Au7Pd2 (space group P-31m, no. 162) by DFT (PBEsol) => formation energy from the elements 0.0 eV per atom
InTa2Se2S2 (space group Imm2, no. 44), (100) facet, thickness t = 8.5 Å by r2SCAN+SOC => average DOS within approximately ±0.2 eV of the Fermi level 0.337 states/eV per atom
cubic magnesium germanide by LDA (VWN)+SOC (remark: doubtful: the gap is so narrow that the bands may be crossed or inverted) => calculated band gap 0.1 eV; vs experiment: band gap = 0.57 eV
Fe3Ta2La (space group P4/mmm, no. 123), (110) facet, thickness t = 4.3 Å by HSE06 hybrid DFT => average DOS within approximately ±0.2 eV of the Fermi level 0.481 states/eV per atom, spin polarisation near the Fermi level -33.58 %, largest local spin magnetic moment μ_spin 2.675 Bohr magnetons
Y4Bi3 (space group I-43d), Cd substituting for Bi, 1 in 12 by PET-MAD-S 1.6 (machine-learned potential) => substitutional energy 1.5 eV
Ir2SrGe2 (space group I4/mmm, no. 139), (100) facet, thickness t = 4.2 Å by rVV10 => E_vac − EF 4.3 eV
Cu7Ag (space group I4/mmm, no. 139), (100) facet, thickness t = 3.7 Å by MACE-MPA-0 (machine-learned potential) => surface energy 1.2 J/m^2
pentaniobium trisilicide (space group Fmmm, no. 69), Nb-site Au (Au_Nb) (11-fold site), sublattice concentration 1/20 by HSE06 hybrid DFT (remark: doubtful) => substitutional energy 2.6 eV
Nb8Ni (space group I4/mmm), (100) surface, 14.3 Å film by r2SCAN+rVV10 => average DOS within approximately ±0.2 eV of the Fermi level 1.070 states/eV per atom
WTaN (space group P4/nmm, no. 129) by DFT (PBEsol) => elastic constant C33 583.4 GPa, elastic constant C44 157.6 GPa, Poisson's ratio from the Hill-averaged bulk and shear moduli 0.266, speed of sound (longitudinal, polycrystalline) 5.908 km s⁻¹, S-wave velocity of the polycrystalline material 3.334 km s⁻¹, Debye temperature derived from elastic moduli 478.9 K
Co8WNb2Ta (space group P3m1, no. 156), Nb-site Hf (Hf_Nb) (next to 12 Co, 1 Nb and 3 W), sublattice concentration 1/6 by BEEF-vdW (remark: doubtful: it includes the strain energy of another functional's geometry) => substitutional energy -0.4 eV
CoNiCu6 (space group P3m1) by HSE06 hybrid DFT => average DOS within approximately ±0.2 eV of the Fermi level 0.255 states/eV per atom, spin polarisation near the Fermi level -6.18 %, largest local spin magnetic moment μ_spin 2.113 Bohr magnetons
Ag9Cu (space group C2/m) by HSE06 hybrid DFT => average DOS within approximately ±0.2 eV of the Fermi level 0.232 states/eV per atom
Pd2Y7S2 (space group Imm2, no. 44) by HSE06 hybrid DFT => calculated band gap 0.0 eV
AgMgRbTe2 (space group I-4m2, no. 119) by HISS+SOC => calculated band gap 2.4 eV
ZnPt2RhO6 (space group Cmmm, no. 65), Pt-site Au (Au_Pt), sublattice concentration 1/6 by DFT (PBEsol) (remark: doubtful: two programs disagree under PBEsol) => substitutional energy 1.9 eV